{"formula": "product complex of the gas-phase ligand exchange Cu(P(CH3)3)(acac) + AlCl3 → Cu(P(CH3)3)Cl + Al(acac)Cl2", "case": "singlet; acac: acetylacetonate", "xc": "ωB97M-V//ωB97X-D3(BJ)", "remark": "not checked against measurements", "enthalpy at 298 K relative to the separated reactants [kJ/mol]": -235.9}
{"formula": "prereaction complex for gas-phase formation of Ir(SiH3)2Cl3 from IrCl3 and Si2H6 by oxidative addition (OA)", "case": "triplet spin state", "xc": "r2SCAN-D4//ωB97X-D3(BJ)", "remark": "not checked against measurements; strong spin-orbit coupling is left out", "enthalpy at 298 K relative to the separated reactants [kJ/mol]": -141.6}
{"formula": "reactant complex of the gas-phase reaction Rh(Me-amd)(CO) + SiH2Cl2 → RhH(Me-amd)(SiHCl2)(CO) (oxidative addition)", "case": "singlet; Me-amd: N,N'-dimethylacetamidinate", "xc": "PW6B95-D3(BJ)//ωB97X-D3(BJ)", "remark": "not checked against measurements", "enthalpy at 298 K relative to the separated reactants [kJ/mol]": -92.8}
{"formula": "intermediate in the gas-phase protonolysis reaction Pt(OH)F5 + H2O → Pt(OH)2F4 + HF", "case": "triplet, whose only reacting bonds are the old Pt-F and the new H-F", "xc": "PW6B95-D3(BJ)//ωB97X-D3(BJ)", "remark": "not checked against measurements; strong spin-orbit coupling is left out", "enthalpy at 298 K relative to the separated reactants [kJ/mol]": 27.4}